With B3LYP-D4/C-PCM, we obtain for the fourth transition state in the aqueous cleavage of the Sc-O bond of ScF2(H2O)-OSc(OH)2(H2O) (a cluster model of Sc2O3) by H2O2 (keeping its O-O bond) (3 further explicit waters, etchant at 1 mol/L, a path on which the metal first binds the new group; at this point: Sc-O breaks) a Sc-O distance (bond to the leaving group) of 3.039 Å and a magnitude of the imaginary frequency of 94 cm-1.
Calculations on the third transition state in the aqueous cleavage of the Sc-O bond of Sc(OH)2(H2O)-OSi(OH)3 (a cluster model of a silicate of Sc) by H3PO4 (3 further explicit waters, etchant at 1 mol/L, a path on which the metal first binds the new group; at this point: Sc-O breaks) with B3LYP-D4/C-PCM yield a Sc-O distance (bond to the leaving group) of 3.172 Å and a magnitude of the imaginary frequency of 56 cm-1.
With B3LYP-D4/C-PCM, we obtain for the third stable intermediate on the aqueous HF<sub>2</sub>⁻ pathway for Sc-O bond breaking in Sc(OH)F(H<sub>2</sub>O)-OSc(OH)<sub>2</sub>(H<sub>2</sub>O) as a cluster model of Sc<sub>2</sub>O<sub>3</sub> (3 further explicit waters, etchant at 1 mol/L, a path on which the metal first binds the new group; at this point: with the bond whole and a new group other than water on the metal) a Sc-O distance (bond to the leaving group) of 2.339 Å.
With B3LYP-D4/C-PCM, we obtain for the second saddle point on the path by which F⁻ cleaves the Sc–O bond of the Sc<sub>2</sub>O<sub>3</sub> model compound Sc(OH)<sub>2</sub>(H<sub>2</sub>O)-OSc(OH)<sub>2</sub>(H<sub>2</sub>O) in water (3 further explicit waters, etchant at 1 mol/L, a path on which the metal first binds the new group; at this point: Sc-O breaks and H transfer) a Sc-O distance (bond to the leaving group) of 2.616 Å and a magnitude of the imaginary frequency of 836 cm-1.